cubic GdAlO$_3$
functional: r²SCAN
occupation n_2p per O atom: 5.1
mean energy of the filled oxygen 2p states measured from the valence band edge: -2.73 eV